Task: estimate the LDA result for Ge$_5$Sn (I$\bar{4}$m2).
Answer: mean atomic volume 24.4 Å3/atom